formula, symmetry, system, method, remark, result
Mn2SeTe, P-6m2, -, DFT-PBEsol, not the ground state, density of states within about 0.2 eV of the Fermi energy 0.748 states/eV per atom; mean Fermi velocity ⟨v_F⟩ 3.391 10⁵ m/s; spin polarization near the Fermi level -8.72 %; largest local magnetic moment (spin contribution) 3.591 μ_B
monoclinic HfNbSe4, P2/m, -, r²SCAN+rVV10, -, density of states within about 0.2 eV of the Fermi energy 0.407 states/eV per atom
hexagonal CdZnSi, P-6m2, at 8 gigapascals, rSCAN, -, density of states within about 0.2 eV of the Fermi energy 0.295 states/eV per atom
tetragonal NiAuSi4, P4/mmm, at 3 gigapascals, DFT-PBE, doubtful, density of states within about 0.2 eV of the Fermi energy 0.376 states/eV per atom